Compound	Method	Remark	Standard deviation of the (+1/-1) charge transition level over sites [eV]	Site-to-site variation (standard deviation) of the +1/-1 level, after any energetically favourable hop at each charge [eV]
interstitial H in amorphous In-Mg-O with an In/Mg atomic ratio of 5/1	r2SCAN meta-GGA	a learned potential made the glass; not checked against measurements; the RPA puts such levels lower in energy; some of its traps are shallow in r2SCAN, and may ionise in a larger cell	0.21	0.21